## B diffusion along the coincidence interface between Rh (111) and the Ta-terminated (0001) face of WC-type TaN, matched at 16:13 surface cells, rotated by 13.9°, TaN strained by 1.5% and 1.5%
PBEsol results
remark: the same calculation in r2SCAN missed its lab check; an idealized interface
energy of substitutional B above the most favourable B configuration there: 0.89 eV
excess energy of B on an interstitial site over the most favorable B configuration there: 0.00 eV

## diffusion of B along the Ru(0001)–TiN(111) coincidence boundary, TiN being N-terminated, matched at 16:13 surface cells, rotated by 13.9°, TiN strained by 0.3% and 0.3%
PBEsol results
remark: the same calculation in r2SCAN missed its lab check; an idealized interface
energy of substitutional B above the most favourable B configuration there: 0.80 eV
excess energy of B on an interstitial site over the most favorable B configuration there: 0.00 eV

## B migration along the Σ5 (210)[001] symmetric tilt grain boundary in fcc Ir
RPBE results
remark: the same calculation in r2SCAN missed its lab check
energy of substitutional B above the most favourable B configuration there: 1.15 eV
excess energy of B on an interstitial site over the most favorable B configuration there: 0.00 eV

## diffusion of B along the Mo(110)–TiN(111) coincidence boundary, TiN being Ti-terminated, matched at 14:13 surface cells, rotated by 0.8°, TiN strained by 0.2% and -2.7%
PBEsol results
remark: the same calculation in r2SCAN missed its lab check; an idealized interface
energy of substitutional B above the most favourable B configuration there: 1.36 eV
excess energy of B on an interstitial site over the most favorable B configuration there: 0.00 eV